Cd6MgTe7 (space group R3m) | vdW-DF-cx | directionally averaged hole effective mass (harmonic mean) 0.196 mₑ
Be2PbZnTe4 (space group P3m1), fixed Be2HgZnTe4 cell | DFT (PBEsol) | lowest zone-centre optic mode frequency (negative when imaginary) -27.47 cm⁻¹